{"formula": "Mg-Pd-Au compound Mg2Pd3Au", "sg": "No. 65", "xc": "r²SCAN+rVV10", "volume [Å³ per atom]": 16}